First-principles data

Task: estimate the DFT (LDA) result for a Pt<sub>3</sub>Zn<sub>2</sub>(110) slab (space group P4/mmm) (film 6.0 angstroms in thickness) (remark: doubtful: it includes the strain energy of another functional's geometry).
Answer: surface energy 2.40 J/m²

Task: estimate the DFT-HSE06 result for a neutral Al-on-Zr antisite in ZrTa<sub>2</sub>Al<sub>4</sub> (space group I4/mmm) (28-atom supercell).
Answer: N(E) within ~0.4 eV of E<sub>F</sub> 0.322 states/eV per atom

Q: What does DFT-PBEsol give for a Eu<sub>2</sub>PBr(10-10) slab (space group R-3m) (film 6.1 angstroms in thickness)?
A: The surface energy is 0.85 J/m².

Task: estimate the SevenNet-0 (machine-learned potential) result for TiAuAl (space group Cmcm).
Answer: volume 16.5 Å³ per atom

Q: What does HSE12s give for AgSn (space group I4/m)?
A: The N(E) within ~0.2 eV of E<sub>F</sub> is 0.322 states/eV per atom.

Q: What does DFT (LDA) give for CoPtNi<sub>5</sub> (space group R3m)?
A: The magnetization M is 0.71 μB/atom.

Q: What does vdW-DF2 give for a BaMg<sub>2</sub>AgGa(100) slab (space group I4mm) (film 7.0 angstroms in thickness) (remark: doubtful: it includes the strain energy of another functional's geometry)?
A: The surface energy is 0.64 J/m².

Q: What does optB86b-vdW give for InTeS<sub>2</sub> (space group R-3m)?
A: The calculated electronic band gap is 0.00 eV.